DFT results

Within rev-vdW-DF2, HfMoGe (#62) is found to have a density of states within about 0.4 eV of the Fermi level of 0.464 states/eV per atom. Sr2MgIn7 (#115) was studied in BEEF-vdW, where its density of states within about 0.4 eV of the Fermi level equals 0.330 states/eV per atom. Sc(Ti) in Ti3Sn (#221) (x_Sc = 16.7%) was studied in r2SCAN, where its density of states within about 0.4 eV of the Fermi level equals 1.348 states/eV per atom. Within HSE06, HfZn3AlGa2 (#12) is found to have a density of states within about 0.4 eV of the Fermi level of 0.235 states/eV per atom, a shear modulus (Hill average) of 52.95 GPa, a Young's modulus (Hill average) of 130.8 GPa, a highest zone-centre vibration of the computed cell of 324.9 cm⁻¹, an energy of mixing from HfZn3Ga3 and HfZn3Al3 in the R-3m structure of -4.434 meV/atom and a Poisson's ratio (Hill average) of 0.235. Within r2SCAN+D3(BJ), Ta(Nb) (site 2 of 2) in SnNb2MoS8 (#156) (substitution level 1/6) is found to have a density of states within about 0.4 eV of the Fermi level of 0.245 states/eV per atom, a spin polarisation near the Fermi level of -36.72 % and a largest spin moment on one atom of 0.500 μB. Within PBEsol, SrGaBi (Pnma) is found to have a density of states within about 0.4 eV of the Fermi level of 0.198 states/eV per atom, a shear modulus (Hill average) of 14.96 GPa, a Young's modulus (Hill average) of 39.02 GPa, a Poisson's ratio (Hill average) of 0.304, a longitudinal speed of sound in a polycrystal of 2.862 km/s and a transverse speed of sound in a polycrystal of 1.519 km/s. Within TM, InAl5N5As (P3m1) is found to have a density of states within about 0.4 eV of the Fermi level of 0.116 states/eV per atom. Within PBEsol, Pd(Rh) in RhPtCu6 (#123) (substitution level 1/4) is found to have a density of states within about 0.4 eV of the Fermi level of 0.651 states/eV per atom. Within vdW-DF, the (001) Ca4Ir surface (#141) (6.1 Å thin film) is found to have a density of states within about 0.4 eV of the Fermi level of 0.616 states/eV per atom. Neutral Cu(Pd) (next to 6 Cu and 6 Pd) in Pd5Cu4 (#139) (27-site supercell) was studied in r2SCAN, where its density of states within about 0.4 eV of the Fermi level equals 0.785 states/eV per atom. Within r2SCAN, neutral V(As) (next to 6 Rh and 3 Ti) in TiRhAs (#157) (27-site supercell) is found to have a density of states within about 0.4 eV of the Fermi level of 0.721 states/eV per atom. Hf4FeNiAs2 (Pm) was studied in r2SCAN, where its density of states within about 0.4 eV of the Fermi level equals 0.624 states/eV per atom. MoVSe2Te2 (#6) was studied in r2SCAN, where its density of states within about 0.4 eV of the Fermi level equals 0.420 states/eV per atom, its spin polarisation near the Fermi level equals -27.70 % and its largest spin moment on one atom equals 1.064 μB. Within PBEsol, Ba6Au3Cu9ZnAs11 (C222) is found to have a density of states within about 0.4 eV of the Fermi level of 0.340 states/eV per atom. Fe(Ta) in A15 Ta3Au (substitution level 1/24) was studied in HSE06, where its density of states within about 0.4 eV of the Fermi level equals 0.775 states/eV per atom, its net spin moment of the cell equals 0.069 μB and its largest spin moment on one atom equals 2.986 μB. Within r2SCAN, neutral V(Al) (next to 6 Al and 6 Zr) in HfZr3Al2C2 (#156) (32-site supercell) is found to have a density of states within about 0.4 eV of the Fermi level of 0.396 states/eV per atom. Within MS-PBEl, Pt3NiAl5 (#156) is found to have a density of states within about 0.4 eV of the Fermi level of 0.522 states/eV per atom. Bi substituting for Sn (site 2 of 3) in La2Pt3AgSn4 (P-4m2) (1 in 16) was studied in HISS, where its density of states within about 0.4 eV of the Fermi level equals 0.341 states/eV per atom. Within r2SCAN, B substituting for C in V3Al2C (P4132) (25% B) is found to have a density of states within about 0.4 eV of the Fermi level of 0.485 states/eV per atom. Neutral Zn(Ga) (site 2 of 2) in Mg5ZnGa4 (#123) (40-site supercell) was studied in optPBE-vdW, where its density of states within about 0.4 eV of the Fermi level equals 0.360 states/eV per atom. Neutral Cu(Zr) in Zr3NiCu2Al3 (#157) (27-site supercell) was studied in PBEsol, where its density of states within about 0.4 eV of the Fermi level equals 0.593 states/eV per atom. A neutral Cu vacancy in Rh3CuAl2 (P4/mmm) (24-atom cell) was studied in r2SCAN, where its density of states within about 0.4 eV of the Fermi level equals 0.608 states/eV per atom. Neutral V(Sc) in Y2ScGa2 (#127) (30-site supercell) was studied in r2SCAN, where its density of states within about 0.4 eV of the Fermi level equals 0.854 states/eV per atom. Within BEEF-vdW, NiAg4Al5 (#6) is found to have a density of states within about 0.4 eV of the Fermi level of 0.305 states/eV per atom. Within r2SCAN, a sheet of MnAsSe4 is found to have a density of states within about 0.4 eV of the Fermi level of 0.284 states/eV per atom, a spin polarisation near the Fermi level of 5.55 % and a largest spin moment on one atom of 3.127 μB. S(Se) in famatinite-type Cu3AsSe4 (substitution level 1/16) was studied in BEEF-vdW, where its density of states within about 0.4 eV of the Fermi level equals 0.383 states/eV per atom. Within SOGGA, MnNi6Zn (P4/mmm) is found to have a density of states within about 0.4 eV of the Fermi level of 1.197 states/eV per atom, a spin polarisation near the Fermi level of -4.39 % and a largest spin moment on one atom of 2.959 μB. A neutral Cu vacancy in PtPd6Cu (Fm-3m) (32-atom cell) was studied in PBEsol, where its density of states within about 0.4 eV of the Fermi level equals 1.376 states/eV per atom. P(Se) (site 1 of 2) in NbWS3Se (#156) (x_P = 12.5%) was studied in BEEF-vdW (remark: doubtful: the cells may differ in a second way, such as a distortion that only some of them made, so their differences needn't come from the stated change), where its density of states within about 0.4 eV of the Fermi level equals 0.479 states/eV per atom. Within HSE06, S(B) (10-fold site) in Mo5B3 (#69) (substitution level 1/12) is found to have a density of states within about 0.4 eV of the Fermi level of 0.439 states/eV per atom. Hf2SiGe (#123) was studied in MS2, where its density of states within about 0.4 eV of the Fermi level equals 0.277 states/eV per atom. Within r2SCAN, neutral Au(Cu) in PdAu6Cu (#123) (32-site supercell) is found to have a density of states within about 0.4 eV of the Fermi level of 0.292 states/eV per atom.